Crystal  Symmetry  Case  Functional  Remark  Result
L12 NbIr3 (311)  -  5.9 Å thick  HSE06  -  calculated band gap 0.00 eV
V2AuS4  Imm2, No. 44  -  r2SCAN-L  doubtful: it includes the strain energy of another functional's geometry  E_form -0.87 eV atom⁻¹